First-principles data

When ZrMoCN [P-3m1] (-1.5% biaxial strain in the (0001) plane) is calculated with PET-MAD-S 1.6 (machine-learned potential), the volume is 11.5 Å³ per atom.
When Cu2YLaSb4 [P4mm] is calculated with MACE-MPA-0 (machine-learned potential), the volume is 24.2 Å³ per atom.